DFT results

We ran SevenNet-l3i5 (machine-learned potential) on Sr2HfRuO6 [I4/m] (+0.8% uniaxial strain along [100]) and found that its strain energy is 0.432 meV per atom and its uniaxial normal stress (compression negative) is 1.313 GPa.
We ran PET-MAD-S 1.6+D3(BJ) (machine-learned potential) on ordered InSe0.75S0.25 [P-6m2] and found that its Voigt–Reuss–Hill shear modulus is 15.89 GPa, its VRH Young's modulus is 40.59 GPa, its maximum zone-centre vibrational frequency of the computational cell is 274.2 cm⁻¹ and its total energy with respect to the P3m1 configuration with 17% unlike-atom pairs is 0.048 meV per atom.
We ran PET-MAD-S 1.6 (machine-learned potential) on η2-AlCu (-1.2% uniaxial strain along [001]) and found that its strain energy is 0.972 meV per atom and its uniaxial normal stress (compression negative) is -1.893 GPa.
We ran PBE0 on BaTiO3 [Amm2] (+3% biaxial strain in the (001) plane) and found that its computed Eg^dir is 4.614 eV. In experiments on unstrained BaTiO3 (P4mm), the smallest direct gap is 3.05 eV (298 K, optical absorption).